low-density amorphous InGaZnO4 (4.75 g/cm³), O atom (bonded to 2 Ga and 1 Zn; 3.24 Å from the defect) at interstitial H (charge +1; as a hydroxyl; nearest metals Ga at 2.4 Å, In at 2.6 Å, Zn at 2.8 Å, Ga at 3.2 Å and Zn at 3.3 Å)
functional: LAK on r2SCAN geometries
remark: such values missed their lab check; a learned potential made the glass
NQCC C_Q for ¹⁷O: 4.47 MHz